Simulation summary

Within r2SCAN+rVV10, a BaTiO3-based perovskite alloy with 1 Y on the Ba sublattice and 1 Al on the Ti sublattice per 8 formula units (single SQS, zero stress, space group Cm) (remark: not checked against measurements) is found to have a normalised weight w_O at the valence band edge of 0.99, a Ti weight at the conduction band minimum (CBM) of 0.92 and an O weight at the conduction band minimum (CBM) of 0.06. a perovskite superlattice with SrTiO3 and SrZrO3 layered parallel to the (001) plane (monoclinic Pc, 3:1 cation planes per period, zero-stress geometry) was studied in r2SCAN+rVV10 (remark: not checked against measurements; its symmetry isn't settled), where its normalised weight w_O at the valence band edge equals 0.98, its Ti weight at the conduction band minimum (CBM) equals 0.90 and its O weight at the conduction band minimum (CBM) equals 0.07. a rocksalt MgO/CaO (111) superlattice (alternating 3 and 1 cation layers, stress-free, space group R-3m) was studied in r2SCAN+rVV10 (remark: not checked against measurements), where its normalised weight w_O at the valence band edge equals 0.98, its Ca weight at the conduction band minimum (CBM) equals 0.87 and its O weight at the conduction band minimum (CBM) equals 0.12. Within r2SCAN+rVV10, a perovskite superlattice with CaTiO3 and CaZrO3 layered parallel to the (111) plane (monoclinic Pc, 2:2 cation planes per period, zero-stress geometry) (remark: not checked against measurements) is found to have a normalised weight w_O at the valence band edge of 0.94, a Ti weight at the conduction band minimum (CBM) of 0.82, a Zr weight at the conduction band minimum (CBM) of 0.09 and an O weight at the conduction band minimum (CBM) of 0.06. Within r2SCAN+rVV10, Al/V co-substituted anatase TiO2 with 1 Al and 1 V on the Ti sublattice per 16 f.u. (lowest in energy of the configurations tested, no applied stress, space group Pm) (remark: not checked against measurements) is found to have a normalised weight w_O at the valence band edge of 0.96, a V weight at the conduction band minimum (CBM) of 0.73, an O weight at the conduction band minimum (CBM) of 0.15 and a Ti weight at the conduction band minimum (CBM) of 0.12. Within r2SCAN+rVV10, perovskite BaZrO3 with 4 Sn for Zr in 8 formula units (one quasi-random cell, stress-free, space group P42/mmc) (remark: not checked against measurements) is found to have a normalised weight w_O at the valence band edge of 0.99, a Sn weight at the conduction band minimum (CBM) of 0.44, an O weight at the conduction band minimum (CBM) of 0.41 and a Zr weight at the conduction band minimum (CBM) of 0.14. Within r2SCAN+rVV10, perovskite CaTiO3 with 1 Zn and 2 Ta both substituting for Ti per 8 formula units (lowest-energy configuration found, zero stress, space group P1) (remark: not checked against measurements) is found to have a normalised weight w_O at the valence band edge of 0.71, a normalised weight w_Zn at the valence band edge of 0.24 and a Ti weight at the conduction band minimum (CBM) of 0.93. Within r2SCAN+rVV10, Ruddlesden-Popper Sr5Ti4O13 ((001) film clamped to the lattice of LaNiO3, space group Ccce) (remark: not checked against measurements) is found to have a normalised weight w_O at the valence band edge of 0.96 and a Ti weight at the conduction band minimum (CBM) of 0.95.